DFT results

Calculations on the reaction SiHCl(g) → SiHCl* (addition to dangling bonds; the Si atom bridges the two sites) at an atom of a step's edge and the lower terrace's nearest (bare C and bare Si) on 4H-SiC(0001) with bilayer-height steps and H termination away from the reaction site (A = 2.62 nm² per surface cell) with r2SCAN+rVV10 yield a Si-C bond length of the newly formed bond in the product of 1.93 angstrom and a Si-Si bond length of the newly formed bond in the product of 2.53 angstrom. Calculations on the reaction Si-H* + HfCp2Me2 → Si-Me* + HfH(C5H5)2Me (HfCp2Me2 = bis(cyclopentadienyl)dimethylhafnium) on H-capped silicon (100)-(2×1) surface, one H on each atom of the dimers (A = 1.18 nm² per cell) with r2SCAN+rVV10 yield a length of the new Si-C bond in the product of 1.89 angstrom.